Nd3NS3 [Pnma] was studied in HSE06 (remark: 4f levels left out), where its calculated VBM–CBM gap equals 1.91 eV.

Cs2O2 [Immm] was studied in HSE06, where its calculated VBM–CBM gap equals 3.22 eV.

A15 W3Si was studied in r²SCAN, where its calculated VBM–CBM gap equals 0.00 eV. When W3Si (Pm-3n) is measured, the band gap is 0 eV (A15, a metal, no gap).

Within r2SCAN0, Hf7Sn8RuF48 [I4/mmm] is found to have a calculated VBM–CBM gap of 3.83 eV.

Within HSE06, ordered SrTe0.5S0.5 [R-3m] is found to have a calculated VBM–CBM gap of 2.41 eV.

Within GW (G₀W₀@r2SCAN), Ga2Te3 [Cc] (start: r²SCAN) is found to have a calculated VBM–CBM gap of 1.59 eV. As measured, Ga2Te3 (F-43m) has a band gap of 1.1 eV (298 K).

Within HSE06, Ag3SbSe4 [I-42m] is found to have a calculated VBM–CBM gap of 0.51 eV.

Within B3LYP, Ba8Sr7CaBi8In8O48 [P1] is found to have a calculated VBM–CBM gap of 2.06 eV.

Within HSE06, alpha-SrSiO3 [C2/c] is found to have a calculated VBM–CBM gap of 6.42 eV.

Within HSE06, LaB3O6 [C2/c] is found to have a calculated VBM–CBM gap of 7.46 eV.

SrSeO3 [P21/m] was studied in HSE06, where its calculated VBM–CBM gap equals 5.22 eV.

BaSeO4 [Pnma] was studied in HSE06, where its calculated VBM–CBM gap equals 6.20 eV.

Zn2GaO2N [P63mc] was studied in r2SCAN+rVV10, where its calculated VBM–CBM gap equals 1.46 eV.

CaGd2Te4 [C2/m] was studied in HSE06, where its calculated VBM–CBM gap equals 1.55 eV.

Within HSE06, MgSi [P21/m] is found to have a calculated VBM–CBM gap of 0.00 eV.

Zn2GeSiN4 [Pmn21] was studied in HSE06, where its calculated VBM–CBM gap equals 3.49 eV.